titanite-type CaGe2O5 (space group C2/c), P = 8 GPa / r2SCAN / E_onset (α = 10 μm⁻¹): 5.409 eV / optical reflectivity at a wavelength of 589 nm: 9.626 % / refractive index at 589 nm: 1.900 / optical extinction coefficient at a wavelength of 589 nm: 0.000 / refractive index at 193 nm: 2.233 / optical extinction coefficient at a wavelength of 193 nm: 0.317
lithium barium orthosilicate (space group I-42m), (100) biaxial strain, ε = +1% / r2SCAN / E_onset (α = 10 μm⁻¹): 6.656 eV / optical reflectivity at a wavelength of 589 nm: 7.507 % / refractive index at 589 nm: 1.755 / optical extinction coefficient at a wavelength of 589 nm: 0.000 / refractive index at 193 nm: 2.179 / optical extinction coefficient at a wavelength of 193 nm: 0.087
SrCu2GeS4 (space group I-42m) / r2SCAN / E_onset (α = 10 μm⁻¹): 2.260 eV / optical reflectivity at a wavelength of 589 nm: 28.61 % / refractive index at 589 nm: 3.289 / optical extinction coefficient at a wavelength of 589 nm: 0.179 / refractive index at 193 nm: 2.304 / optical extinction coefficient at a wavelength of 193 nm: 1.437
SnSeO5 (space group C2/c), at 3 GPa / r2SCAN / E_onset (α = 10 μm⁻¹): 4.230 eV / optical reflectivity at a wavelength of 589 nm: 10.03 % / refractive index at 589 nm: 1.927 / optical extinction coefficient at a wavelength of 589 nm: 0.000 / refractive index at 193 nm: 2.077 / optical extinction coefficient at a wavelength of 193 nm: 0.517
InAl3As3P (space group Amm2), shear strain of +1.5% between the [100] and [001] directions / revTPSS / E_onset (α = 10 μm⁻¹): 2.542 eV / optical reflectivity at a wavelength of 589 nm: 33.14 % / refractive index at 589 nm: 3.703 / optical extinction coefficient at a wavelength of 589 nm: 0.184 / refractive index at 193 nm: 1.250 / optical extinction coefficient at a wavelength of 193 nm: 2.618
cubic KCdF3 (space group Pm-3m) / PBEsol / E_onset (α = 10 μm⁻¹): 5.115 eV / optical reflectivity at a wavelength of 589 nm: 4.674 % / refractive index at 589 nm: 1.552 / optical extinction coefficient at a wavelength of 589 nm: 0.000 / refractive index at 193 nm: 1.684 / optical extinction coefficient at a wavelength of 193 nm: 0.530 [measured: KCdF3 (Pnma): refractive index = 1.46 (at 589 nm)]
InGa2AlSb4 (space group C2) / HSE06 / E_onset (α = 10 μm⁻¹): 2.018 eV / optical reflectivity at a wavelength of 589 nm: 42.70 % / refractive index at 589 nm: 4.653 / optical extinction coefficient at a wavelength of 589 nm: 0.725 / refractive index at 193 nm: 0.914 / optical extinction coefficient at a wavelength of 193 nm: 2.536
orthorhombic perovskite scandium aluminate / PBEsol / E_onset (α = 10 μm⁻¹): 5.196 eV / optical reflectivity at a wavelength of 589 nm: 13.87 % / refractive index at 589 nm: 2.187 / optical extinction coefficient at a wavelength of 589 nm: 0.000 / refractive index at 193 nm: 2.629 / optical extinction coefficient at a wavelength of 193 nm: 1.315
Pb2SnZr3O9 (space group Cmmm) / evGW@r²SCAN / E_onset (α = 10 μm⁻¹): 3.801 eV / optical reflectivity at a wavelength of 589 nm: 19.46 % / refractive index at 589 nm: 2.579 / optical extinction coefficient at a wavelength of 589 nm: 0.000 / refractive index at 193 nm: 2.542 / optical extinction coefficient at a wavelength of 193 nm: 1.833
AgS2TaO7 (space group Cmcm) / r²SCAN+D3(BJ) / E_onset (α = 10 μm⁻¹): 4.176 eV / optical reflectivity at a wavelength of 589 nm: 12.51 % / refractive index at 589 nm: 2.094 / optical extinction coefficient at a wavelength of 589 nm: 0.000 / refractive index at 193 nm: 1.885 / optical extinction coefficient at a wavelength of 193 nm: 1.083
MnSn3O8 (space group R-3m), fixed MnPt3O8 cell / HSE06 / E_onset (α = 10 μm⁻¹): 4.146 eV / optical reflectivity at a wavelength of 589 nm: 13.90 % / refractive index at 589 nm: 2.189 / optical extinction coefficient at a wavelength of 589 nm: 0.000 / refractive index at 193 nm: 2.139 / optical extinction coefficient at a wavelength of 193 nm: 0.894
SrTaNO2 (space group Pmc2_1), ε_[010] = +1%, uniaxial / HSE06 / E_onset (α = 10 μm⁻¹): 3.950 eV / optical reflectivity at a wavelength of 589 nm: 16.84 % / refractive index at 589 nm: 2.392 / optical extinction coefficient at a wavelength of 589 nm: 0.000 / refractive index at 193 nm: 2.244 / optical extinction coefficient at a wavelength of 193 nm: 0.963
Y2SiCrO8 (space group I-4), at 6 GPa / mBJ / E_onset (α = 10 μm⁻¹): 2.232 eV / optical reflectivity at a wavelength of 589 nm: 19.71 % / refractive index at 589 nm: 2.544 / optical extinction coefficient at a wavelength of 589 nm: 0.339 / refractive index at 193 nm: 2.185 / optical extinction coefficient at a wavelength of 193 nm: 0.619
SeO2 (space group P42/mbc) / r²SCAN+rVV10 / E_onset (α = 10 μm⁻¹): 4.379 eV / optical reflectivity at a wavelength of 589 nm: 13.34 % / refractive index at 589 nm: 2.151 / optical extinction coefficient at a wavelength of 589 nm: 0.000 / refractive index at 193 nm: 1.971 / optical extinction coefficient at a wavelength of 193 nm: 1.234 [measured: refractive index = 1.76 (at 589 nm)]
CuCd2GaSe4 (space group Pmn2_1) / GW (G₀W₀@r²SCAN) / E_onset (α = 10 μm⁻¹): 2.502 eV / optical reflectivity at a wavelength of 589 nm: 23.31 % / refractive index at 589 nm: 2.845 / refractive index at 193 nm: 2.204 / optical extinction coefficient at a wavelength of 193 nm: 1.702
barium zirconate (space group I4/mcm), shear strain of +6.75% between the [100] and [001] directions / evGW@r²SCAN / E_onset (α = 10 μm⁻¹): 5.961 eV / optical reflectivity at a wavelength of 589 nm: 12.47 % / refractive index at 589 nm: 2.092 / optical extinction coefficient at a wavelength of 589 nm: 0.000 / refractive index at 193 nm: 2.729 / optical extinction coefficient at a wavelength of 193 nm: 0.356